Computed values

Calculations on BiCr3Se6 in C2/m with r2SCAN+rVV10 yield a lead of parallel spins over the best other order of 10 meV per magnetic atom.
Calculations on LiCaFeAs₂ in No. 36 with r2SCAN meta-GGA yield a lead of parallel spins over the best other order of -433 meV per magnetic atom.
Calculations on GdCo₂RhB₂ in No. 65 with r2SCAN meta-GGA yield a lead of parallel spins over the best other order of -25 meV per magnetic atom.
Calculations on La₂FePdO₆ in No. 12 with r2SCAN meta-GGA (remark: the magnetic order is undecided) yield a lead of parallel spins over the best other order of -0.1 meV per magnetic atom.
Calculations on BaCrTe₂ in No. 63 with r2SCAN+rVV10 yield a lead of parallel spins over the best other order of -128 meV per magnetic atom.
Calculations on Cr2S3 in R-3c with r2SCAN+rVV10 yield a lead of parallel spins over the best other order of 21 meV per magnetic atom.
Calculations on Lu₅YNiCu₃ in No. 99 with r2SCAN meta-GGA (remark: the magnetic order is undecided) yield a lead of parallel spins over the best other order of -1 meV per magnetic atom.
Calculations on CrSeCl in No. 51 with r2SCAN+rVV10 yield a lead of parallel spins over the best other order of -95 meV per magnetic atom.